DFT results

Within r2SCAN, of the electrons alone, at long wavelengths, Hf2Cl7 [C2] is found to have a refractive index of 1.926 and a birefringence of 0.560.
Within r2SCAN, of the electrons alone, at long wavelengths, SrScHO2 [P4/mmm] is found to have a refractive index of 2.065 and a birefringence of 0.081.
Within r2SCAN, of the electrons alone, at long wavelengths, RbTaF6 (rubidium hexafluorotantalate) [R-3] is found to have a refractive index of 1.458 and a birefringence of 0.017.
Rb2MoO4 [C2/m] was studied in r2SCAN, of the electrons alone, at long wavelengths, where its refractive index equals 1.613 and its birefringence equals 0.015.